Simulation summary

DFT-LDA run on indium monotelluride (InTe) (P-6m2) finished: lowest optical phonon frequency at Γ (imaginary shown as negative) = 17.75 cm⁻¹
optB88-vdW run on half-Heusler hafnium nickel tin (F-43m), under uniaxial strain of -1.5% in the [111] direction finished: lowest optical phonon frequency at Γ (imaginary shown as negative) = 162.4 cm⁻¹